Calculated properties

Be (space group P63/mmc), (11-20) surface, 15.8 Å slab, with a stepped cut in a cell of 3.57 × 7.84 Å, for the Be atom 0.93 Å below the outermost atom by r2SCAN meta-GGA => minimum Be-Be distance 2.147 Å